r2SCAN+rVV10 shifted to the HSE06 gap run on orthorhombic TlPdUSe3 (space group No. 63) finished: theoretical offset of the absorption onset above the band gap = 0.16 eV, photon energy at which the direct absorption coefficient reaches 10 μm⁻¹ = 0.87 eV, linear absorption coefficient (direct transitions, 589 nm) = 19 per μm, maximum theoretical PV efficiency for a 0.5-micrometer-thick absorber (direct absorption only) = 16.4 %
r2SCAN+rVV10 run on orthorhombic Ba3SnP3 (space group No. 62) finished: electron occupation of the 5p subshell per barium atom = 6.0, DOS-weighted average of E − E_F over occupied Ba 5p states = -14.26 eV, electron occupation of the 5s subshell per tin atom = 1.4, DOS-weighted average of E − E_F over occupied Sn 5s states = -8.20 eV, electron occupation of the 5p subshell per tin atom = 2.5, electron occupation of the 3p subshell per phosphorus atom = 4.5
r2SCAN+U+rVV10 run on trigonal MnHfBr6 (space group No. 163) finished: absolute value of eQV_zz/h at the hafnium nucleus = 56.1 MHz, maximum hafnium nuclear quadrupole resonance (NQR) frequency = 12.0 MHz, electric field gradient (EFG) V_zz at bromine nuclei = -14.2 ×10²¹ V/m², bromine electric field gradient (EFG) asymmetry parameter = 0.52, absolute value of eQV_zz/h at the bromine nucleus = 106 MHz, maximum bromine nuclear quadrupole resonance (NQR) frequency = 55.3 MHz
HSE06 run on orthorhombic NiScInTe3 (space group No. 63) finished: theoretical band-gap energy = 0.00 eV
r2SCAN+rVV10 shifted to the HSE06 gap run on C8H10N8O4Zn2 (space group C2/c) finished: static index of refraction (electronic only) = 1.57, high-frequency dielectric constant ε_∞ = 2.45, n(589 nm) = 1.59, Δn(λ → ∞) = 0.142, birefringence Δn at 589 nm = 0.151, ν_d = 40
r²SCAN run on hexagonal Hf6MnSn2 (space group No. 189) finished: size of the spin moment per manganese atom with spin-orbit interaction included = 2.61 μB, net spin moment with SOC = 2.65 μB per formula unit
r²SCAN run on cubic BaSr3Pd (space group No. 221) finished: average QTAIM charge of Pd = -2.56 e
r2SCAN+U+rVV10 run on monoclinic CoMnO4 (space group No. 10) finished: hole eff. mass (in-plane) = 2.6 m₀, valence band DOS mass = 6.6 m₀, valence band effective density of states N_v at room temperature = 4.2e+20 per cm³, spacing between the uppermost valence band and the next one of like spin = 0.18 eV, energy distance to the opposite-spin VBM = 0.13 eV
r²SCAN run on orthorhombic SrAu2Al5 (space group No. 71) finished: C11 = 151 GPa, C12 = 58.9 GPa, C13 = 42.2 GPa, C22 = 166 GPa, C23 = 57.1 GPa, C33 = 171 GPa
r²SCAN run on tetragonal TiTaWRh (space group No. 99) finished: N(E_F) with SOC = 0.54 per eV per atom, cohesive energy with SOC = 6.66 eV/atom
r²SCAN run on orthorhombic Ho6Co2Al (space group No. 71) finished: average atomic basin volume of holmium from Bader analysis = 21.7 Å3, average atomic basin volume of cobalt from Bader analysis = 24.2 Å3, average atomic basin volume of aluminum from Bader analysis = 35.2 Å3
r²SCAN run on hexagonal Sc4AuSiC2 (space group No. 187) finished: average QTAIM charge of Sc = 1.67 e, average QTAIM charge of Au = -1.02 e, average QTAIM charge of Si = -1.29 e, average QTAIM charge of C = -2.19 e
r²SCAN run on hexagonal LuGaO3 (space group No. 185) finished: Pugh's ratio B/G = 2.13, speed of longitudinal sound waves = 6.04 km s⁻¹, S-wave velocity V_S = 3.25 km s⁻¹, Debye velocity = 3.63 km s⁻¹, characteristic Debye temperature Θ = 474 K, glass limit of κ_lat = 1.3 W/m-K
r²SCAN run on tetragonal Lu2Mo3O12 (space group No. 113) finished: m_e* = 2.00 m₀
r²SCAN run on monoclinic MnPd3Au (space group No. 15) finished: rigidity modulus = 51.6 GPa, Young's modulus = 140 GPa, lateral contraction ratio ν = 0.35, ρ = 12.3 g/cm³, bulk modulus (K) = 160 GPa, universal anisotropy index (5G_V/G_R + K_V/K_R − 6) = 1.1
r²SCAN run on orthorhombic CaAu2Al (space group No. 62) finished: N(E_F) with SOC = 0.32 per eV per atom
r²SCAN run on orthorhombic ScHf3Ir4 (space group No. 47) finished: density of electronic states at ε_F = 0.66 per eV per atom
r2SCAN+U+rVV10 run on monoclinic SrMnInBr5 (space group No. 15) finished: average QTAIM charge of Sr = 1.59 e, average QTAIM charge of Mn = 1.32 e, average QTAIM charge of In = 0.77 e, average QTAIM charge of Br = -0.74 e
r²SCAN run on tetragonal MnPd9Cu2 (space group No. 123) finished: magnetic polarization J = 0.41 T, spin polarization ratio at the Fermi level = -16 %
r2SCAN+rVV10 run on Ba(H2PO2)2 (space group Ccce) finished: theoretical band-gap energy = 5.47 eV
r2SCAN+U run on HgInNpI6 (space group P312) finished: electric field gradient (EFG) V_zz at indium nuclei = -0.96 ×10²¹ V/m², indium electric field gradient (EFG) asymmetry parameter = 0.42, absolute value of eQV_zz/h at the indium nucleus = 17.9 MHz, maximum indium nuclear quadrupole resonance (NQR) frequency = 2.95 MHz, electric field gradient (EFG) V_zz at iodine nuclei = 34.1 ×10²¹ V/m², iodine electric field gradient (EFG) asymmetry parameter = 0.69
r²SCAN run on tetragonal Ti5MoPt2 (space group No. 139) finished: V/N = 15.9 Å^3/atom
r²SCAN run on TiPd3In (space group C2/c) finished: volume-normalised absorption cross-section of a small spherical particle in water over 400–700 nm = 12 μm²/μm³, volume-normalised absorption cross-section of a small spherical particle in water over 700–1350 nm = 4.6 μm²/μm³
r²SCAN run on monoclinic La2PdPtZn (space group No. 11) finished: ε_2^inter(0.5 eV) = 84, ε_2^inter(0.75 eV) = 52, ε_2^inter(1 eV) = 37, ε_2^inter(1.25 eV) = 26, ε_2^inter(1.5 eV) = 19, ε_2^inter(2 eV) = 11